Simulation summary

Task: estimate the HSE06 on r2SCAN geometries result for a Zn atom (neighbours O at 1.80, 1.88 and 2.20 Å; nearest metal Zn at 2.90 Å; 2.41 Å from the defect) at an O vacancy (charge +2; the missing O was bonded to 2 Ga and 3 Zn; nearest metals Zn at 2.1 Å, Ga at 2.2 Å, Zn at 2.4 Å, Zn at 2.4 Å and Ga at 2.8 Å) in amorphous InGaZnO4 of low density (5.53 g/cm³) (remark: such values missed their lab check; a learned potential made the glass; includes a lasting rearrangement of the glass).
Answer: quadrupole coupling C_Q of ⁶⁷Zn -54.6 MHz and field-gradient asymmetry η 0.61